Computed values

Compound  Symmetry  System  Method  Electronic density of states near the Fermi level (within about 0.4 eV) [states/eV per atom]
TiCo  Pnma  neutral Co vacancy, 32-atom cell  r²SCAN  0.823